## BaPb3Cu4Te8 [I4mm, No. 107]
hybrid DFT (HSE06) results
remark: doubtful: it includes the strain energy of another functional's geometry
mixing enthalpy with respect to P4/nmm BaCuTe2 and P4/nmm PbCuTe2: -7.034 meV/atom